Computed values

At the HSE06 level, Ag1 Au1 Ir4 Y6 (space group I4/mmm, #139) shows a density of states within about 0.4 eV of the Fermi energy of 0.463 states/eV per atom. At the r²SCAN level, Pb3Si4C2Ge5 (space group R3m) shows a formation energy per atom of 0.55 eV/atom.